Calculated properties

According to r²SCAN with spin-orbit coupling, 2H-NiBaO3 (P63/mmc) has a r2SCAN spin splitting at the valence band maximum of 0.000 meV, a Rashba parameter at the VBM (r2SCAN) of 0.00 eV Å, a CB-edge spin splitting Δ_c from r2SCAN of 0.000 meV, a r²SCAN conduction-band-edge Rashba constant of 0.00 eV Å and a valley splitting at the valence band maximum (r2SCAN) of 0.000 meV.

According to r²SCAN with spin-orbit coupling, InHgTe2Br (Pmn21) has a r2SCAN spin splitting at the valence band maximum of 82 meV, a Rashba parameter at the VBM (r2SCAN) of 1.42 eV Å, a single-axis spin fraction at the valence band edge in r²SCAN of 100 %, an overall proportion of VBM spin polarization along one axis from r2SCAN of 100 % and a CB-edge spin splitting Δ_c from r2SCAN of 24 meV.

According to r²SCAN with spin-orbit coupling, Zn3Na2As2Te (P63mc) has a r2SCAN spin splitting at the valence band maximum of 0.000 meV, a Rashba parameter at the VBM (r2SCAN) of 0.00 eV Å, a CB-edge spin splitting Δ_c from r2SCAN of 0.000 meV, a r²SCAN conduction-band-edge Rashba constant of 0.00 eV Å and a valley splitting at the valence band maximum (r2SCAN) of 0.000 meV.

According to r²SCAN with spin-orbit coupling, TlAgTe (Pnma) has a r2SCAN spin splitting at the valence band maximum of 0.000 meV, a Rashba parameter at the VBM (r2SCAN) of 0.00 eV Å, a CB-edge spin splitting Δ_c from r2SCAN of 0.000 meV, a r²SCAN conduction-band-edge Rashba constant of 0.00 eV Å and a valley splitting at the valence band maximum (r2SCAN) of 0.000 meV.

According to r²SCAN with spin-orbit coupling, GaHTe (Cmc21) has a r2SCAN spin splitting at the valence band maximum of 4 meV, a Rashba parameter at the VBM (r2SCAN) of 0.06 eV Å, a single-axis spin fraction at the valence band edge in r²SCAN of 52 %, an overall proportion of VBM spin polarization along one axis from r2SCAN of 52 % and a CB-edge spin splitting Δ_c from r2SCAN of 22 meV.

At the r²SCAN with spin-orbit coupling level, GaTl2NaF6 (Fm-3m) shows a r2SCAN spin splitting at the valence band maximum of 0.000 meV, a Rashba parameter at the VBM (r2SCAN) of 0.00 eV Å, a CB-edge spin splitting Δ_c from r2SCAN of 0.000 meV, a r²SCAN conduction-band-edge Rashba constant of 0.00 eV Å and a valley splitting at the valence band maximum (r2SCAN) of 0.000 meV.

According to r²SCAN with spin-orbit coupling, SnCaSiO5 (C2/c) has a r2SCAN spin splitting at the valence band maximum of 0.000 meV, a Rashba parameter at the VBM (r2SCAN) of 0.00 eV Å, a CB-edge spin splitting Δ_c from r2SCAN of 0.000 meV, a r²SCAN conduction-band-edge Rashba constant of 0.00 eV Å and a valley splitting at the valence band maximum (r2SCAN) of 0.000 meV.

At the r²SCAN with spin-orbit coupling level, Hg2AsCl (Pmma) shows a r2SCAN spin splitting at the valence band maximum of 0.000 meV, a Rashba parameter at the VBM (r2SCAN) of 0.00 eV Å, a CB-edge spin splitting Δ_c from r2SCAN of 0.000 meV, a r²SCAN conduction-band-edge Rashba constant of 0.00 eV Å and a valley splitting at the valence band maximum (r2SCAN) of 0.000 meV.

According to r²SCAN with spin-orbit coupling, CdSr2As2 (Pmmn) has a r2SCAN spin splitting at the valence band maximum of 0.000 meV, a Rashba parameter at the VBM (r2SCAN) of 0.00 eV Å, a CB-edge spin splitting Δ_c from r2SCAN of 0.000 meV, a r²SCAN conduction-band-edge Rashba constant of 0.00 eV Å and a valley splitting at the valence band maximum (r2SCAN) of 0.000 meV.

At the r²SCAN with spin-orbit coupling level, InSnSeCl (Pmn21) shows a r2SCAN spin splitting at the valence band maximum of 9 meV, a CB-edge spin splitting Δ_c from r2SCAN of 23 meV and a valley splitting at the valence band maximum (r2SCAN) of 0.000 meV.

At the r²SCAN with spin-orbit coupling level, CsKSn2P2 (P63/mmc) shows a r2SCAN spin splitting at the valence band maximum of 0.000 meV, a Rashba parameter at the VBM (r2SCAN) of 0.00 eV Å, a CB-edge spin splitting Δ_c from r2SCAN of 0.000 meV, a r²SCAN conduction-band-edge Rashba constant of 0.00 eV Å and a valley splitting at the valence band maximum (r2SCAN) of 0.000 meV.

According to r²SCAN with spin-orbit coupling, Na3TeF (Pm-3m) has a r2SCAN spin splitting at the valence band maximum of 0.000 meV, a Rashba parameter at the VBM (r2SCAN) of 0.00 eV Å, a CB-edge spin splitting Δ_c from r2SCAN of 0.000 meV, a r²SCAN conduction-band-edge Rashba constant of 0.00 eV Å and a valley splitting at the valence band maximum (r2SCAN) of 0.000 meV.

At the r²SCAN with spin-orbit coupling level, AuAsSe (Pca21) shows a r2SCAN spin splitting at the valence band maximum of 60 meV, a CB-edge spin splitting Δ_c from r2SCAN of 133 meV and a valley splitting at the valence band maximum (r2SCAN) of 0.000 meV.

According to r²SCAN with spin-orbit coupling, ScOBr (Pmmn) has a r2SCAN spin splitting at the valence band maximum of 0.000 meV, a Rashba parameter at the VBM (r2SCAN) of 0.00 eV Å, a CB-edge spin splitting Δ_c from r2SCAN of 0.000 meV, a r²SCAN conduction-band-edge Rashba constant of 0.00 eV Å and a valley splitting at the valence band maximum (r2SCAN) of 0.000 meV.

At the r²SCAN with spin-orbit coupling level, ordered SbSBr0.5Cl0.5 (Pmn21) shows a r2SCAN spin splitting at the valence band maximum of 11 meV, a CB-edge spin splitting Δ_c from r2SCAN of 16 meV and a valley splitting at the valence band maximum (r2SCAN) of 11 meV.

At the r²SCAN with spin-orbit coupling level, BiBr3 (R-3) shows a r2SCAN spin splitting at the valence band maximum of 0.000 meV, a Rashba parameter at the VBM (r2SCAN) of 0.00 eV Å, a CB-edge spin splitting Δ_c from r2SCAN of 0.000 meV, a r²SCAN conduction-band-edge Rashba constant of 0.00 eV Å and a valley splitting at the valence band maximum (r2SCAN) of 0.000 meV.

According to r²SCAN with spin-orbit coupling, BiBaK (P63/mmc) has a r2SCAN spin splitting at the valence band maximum of 0.000 meV, a Rashba parameter at the VBM (r2SCAN) of 0.00 eV Å, a CB-edge spin splitting Δ_c from r2SCAN of 0.000 meV, a r²SCAN conduction-band-edge Rashba constant of 0.00 eV Å and a valley splitting at the valence band maximum (r2SCAN) of 0.000 meV.

According to r²SCAN with spin-orbit coupling, AgK3Cl4 (R3m) has a r2SCAN spin splitting at the valence band maximum of 0.000 meV, a Rashba parameter at the VBM (r2SCAN) of 0.04 eV Å, a CB-edge spin splitting Δ_c from r2SCAN of 0.000 meV, a r²SCAN conduction-band-edge Rashba constant of 0.04 eV Å and a valley splitting at the valence band maximum (r2SCAN) of 0.000 meV.

According to r²SCAN with spin-orbit coupling, InSeI (Pnma) has a r2SCAN spin splitting at the valence band maximum of 0.000 meV, a Rashba parameter at the VBM (r2SCAN) of 0.00 eV Å, a CB-edge spin splitting Δ_c from r2SCAN of 0.000 meV, a r²SCAN conduction-band-edge Rashba constant of 0.00 eV Å and a valley splitting at the valence band maximum (r2SCAN) of 0.000 meV.

At the r²SCAN with spin-orbit coupling level, Sr2GaHf2N5 (P3m1) shows a r2SCAN spin splitting at the valence band maximum of 0.000 meV, a Rashba parameter at the VBM (r2SCAN) of 0.00 eV Å, a CB-edge spin splitting Δ_c from r2SCAN of 1 meV, a r²SCAN conduction-band-edge Rashba constant of 0.09 eV Å and a uniaxial spin fraction at the CB edge (r2SCAN) of 97 %.

At the r²SCAN with spin-orbit coupling level, LiInPo2 (I-42d) shows a r2SCAN spin splitting at the valence band maximum of 1 meV, a Rashba parameter at the VBM (r2SCAN) of 0.17 eV Å, a single-axis spin fraction at the valence band edge in r²SCAN of 50 %, an overall proportion of VBM spin polarization along one axis from r2SCAN of 48 % and a CB-edge spin splitting Δ_c from r2SCAN of 31 meV.

According to r²SCAN with spin-orbit coupling, W2MoSe4S2 (P3m1) has a r2SCAN spin splitting at the valence band maximum of 355 meV, a CB-edge spin splitting Δ_c from r2SCAN of 18 meV and a valley splitting at the valence band maximum (r2SCAN) of 355 meV.

According to r²SCAN with spin-orbit coupling, W2O5Cl2 (Cmm2) has a r2SCAN spin splitting at the valence band maximum of 4 meV, a CB-edge spin splitting Δ_c from r2SCAN of 2 meV, a r²SCAN conduction-band-edge Rashba constant of 0.14 eV Å, a uniaxial spin fraction at the CB edge (r2SCAN) of 99 % and a r²SCAN-calculated overall uniaxial share of spin polarisation at the conduction band edge of 99 %.

According to r²SCAN with spin-orbit coupling, Ga2AlN3 (Pmn21) has a r2SCAN spin splitting at the valence band maximum of 0.000 meV, a Rashba parameter at the VBM (r2SCAN) of 0.06 eV Å, a single-axis spin fraction at the valence band edge in r²SCAN of 100 %, a CB-edge spin splitting Δ_c from r2SCAN of 0.000 meV and a r²SCAN conduction-band-edge Rashba constant of 0.00 eV Å.

At the r²SCAN with spin-orbit coupling level, Mg2PtTe2I4 (P-3m1) shows a r2SCAN spin splitting at the valence band maximum of 0.000 meV, a Rashba parameter at the VBM (r2SCAN) of 0.00 eV Å, a CB-edge spin splitting Δ_c from r2SCAN of 0.000 meV, a r²SCAN conduction-band-edge Rashba constant of 0.00 eV Å and a valley splitting at the valence band maximum (r2SCAN) of 0.000 meV.

According to r²SCAN with spin-orbit coupling, scheelite-type WPbO4 has a r2SCAN spin splitting at the valence band maximum of 0.000 meV, a Rashba parameter at the VBM (r2SCAN) of 0.00 eV Å, a CB-edge spin splitting Δ_c from r2SCAN of 0.000 meV, a r²SCAN conduction-band-edge Rashba constant of 0.00 eV Å and a valley splitting at the valence band maximum (r2SCAN) of 0.000 meV.

According to r²SCAN with spin-orbit coupling, GeTe3I2 (P-3m1) has a r2SCAN spin splitting at the valence band maximum of 0.000 meV, a Rashba parameter at the VBM (r2SCAN) of 0.00 eV Å, a CB-edge spin splitting Δ_c from r2SCAN of 0.000 meV, a r²SCAN conduction-band-edge Rashba constant of 0.00 eV Å and a valley splitting at the valence band maximum (r2SCAN) of 0.000 meV.

According to r²SCAN with spin-orbit coupling, Cu6WSiSe8 (F-43m) has a r2SCAN spin splitting at the valence band maximum of 5 meV, a CB-edge spin splitting Δ_c from r2SCAN of 75 meV, a r²SCAN conduction-band-edge Rashba constant of 0.39 eV Å, a uniaxial spin fraction at the CB edge (r2SCAN) of 50 % and a r²SCAN-calculated overall uniaxial share of spin polarisation at the conduction band edge of 33 %.

At the r²SCAN with spin-orbit coupling level, BC2N (P2221) shows a r2SCAN spin splitting at the valence band maximum of 0.000 meV, a Rashba parameter at the VBM (r2SCAN) of 0.01 eV Å, a CB-edge spin splitting Δ_c from r2SCAN of 0.000 meV, a r²SCAN conduction-band-edge Rashba constant of 0.00 eV Å and a valley splitting at the valence band maximum (r2SCAN) of 0.000 meV.

At the r²SCAN with spin-orbit coupling level, SnWO4 (Cc) shows a r2SCAN spin splitting at the valence band maximum of 0.000 meV, a Rashba parameter at the VBM (r2SCAN) of 0.09 eV Å, a single-axis spin fraction at the valence band edge in r²SCAN of 98 %, an overall proportion of VBM spin polarization along one axis from r2SCAN of 98 % and a CB-edge spin splitting Δ_c from r2SCAN of 167 meV.

According to r²SCAN with spin-orbit coupling, Li2HgI4 (Pm) has a r2SCAN spin splitting at the valence band maximum of 7 meV, a Rashba parameter at the VBM (r2SCAN) of 0.24 eV Å, a single-axis spin fraction at the valence band edge in r²SCAN of 83 %, an overall proportion of VBM spin polarization along one axis from r2SCAN of 79 % and a CB-edge spin splitting Δ_c from r2SCAN of 13 meV.

According to r²SCAN with spin-orbit coupling, KICl2 (Pbca) has a r2SCAN spin splitting at the valence band maximum of 0.000 meV, a Rashba parameter at the VBM (r2SCAN) of 0.00 eV Å, a CB-edge spin splitting Δ_c from r2SCAN of 0.000 meV, a r²SCAN conduction-band-edge Rashba constant of 0.00 eV Å and a valley splitting at the valence band maximum (r2SCAN) of 0.000 meV.